First-principles data

cadmium sulfide CdS (space group P6<sub>3</sub>/mmc)
functional: PBE
energy of formation: -0.47 eV/atom
expt.: CdS (hexagonal, P63mc): formation enthalpy -161.9 kJ/mol

titanium vanadium cobalt silicide TiVCo<sub>2</sub>Si<sub>2</sub> (space group Pmn2<sub>1</sub>), (100) face, 5.4 Å film
functional: PBE
surface energy: 2.70 J/m2

rhombohedral WS<sub>2</sub>, 2D sheet, 3 layers
functional: LDA
cleavage energy: 0.29 J/m2

wurtzite CdSe (space group P63mc), (10-10) surface, 7.5 Å film
functional: PBEsol
theoretical band gap: 1.31 eV
expt.: bulk CdSe (P63mc): band gap 1.7 eV (300 K)

O1-NiO2 (space group P-3m1), neutral O vacancy, 27-atom cell, Ni-rich
functional: WC
remark: doubtful: it includes the strain energy of another functional's geometry
defect formation energy: 0.66 eV

indium gallium aluminum nitride In<sub>2</sub>GaAl<sub>2</sub>N<sub>5</sub> (space group R3m), Pb<sub>In</sub> (site 2 of 2), 1 in 6
functional: MACE-MPA-0 (machine-learned potential)
substitution energy: 1.60 eV

BN (space group P-6m2), 2D sheet, 4 layers
functional: LDA
remark: doubtful
electron affinity: 1.98 eV
expt.: BN (cubic, F-43m): electron affinity -0.3 eV

RhCuF8 (space group Imm2), (100) surface, 6.2 Å film
functional: PBEsol
net moment: 0.19 μB/atom